Calculated properties

With DD-PBE0 on HSE06 geometries, we obtain for hydrogen in an interstitial position in beta-silicon nitride (charge 0, spin 1/2, about C3h symmetry, nucleus: N with 3 Si at 1.74 Å, 2.8 Å from the atom with the most spin, mean of 6 alike) (remark: this charge is never the stable one) an isotropic ¹⁴N hyperfine coupling a of 0.20 MHz, an axial ¹⁴N hyperfine coupling b (A∥ = a + 2b) of 0.65 MHz, a quadrupole coupling eQVzz/h of ¹⁴N of -2.36 MHz and a net spin on the atom (in its Voronoi cell) of 0.008 electrons.